According to TASK, a V_O–2H complex near the a-SiO2/a-InGaZnO4 interface in model 2 (1.3 Å into the a-InGaZnO4 from interface 2) (remark: one site in one model; the passivant doesn't stay bonded at the defect; an unsure charge correction; the same calculation in HSE06 missed its lab check) has an E_t − E_v (+4/+2), a-InGaZnO4 of 1.41 eV.